## Zn₂SiO₄-II, +0.75% biaxial strain in the (001) plane
HSE06@PBE results
calculated smallest direct gap: 4.731 eV
experiment: unstrained Zn2SiO4 (willemite, R-3): band gap 5.4 eV

## Na₄TiSiF₁₂ (R-3m)
PBEsol results
remark: doubtful
hole mass (harmonic mean over directions): 3.349 m_e

## SnTiS₂Se₂ (P2/m)
LDA results
remark: doubtful: it includes the strain energy of another functional's geometry
formation energy: -0.79 eV/atom

## AlSb (F-43m), +3% biaxial strain in the (111) plane, other dimensions held
PBEsol results
mean distance to the nearest neighbour: 2.700 Å
shortest distance from Sb to its first shell of neighbours: 2.700 Å
longest distance from Sb to its first shell of neighbours: 2.733 Å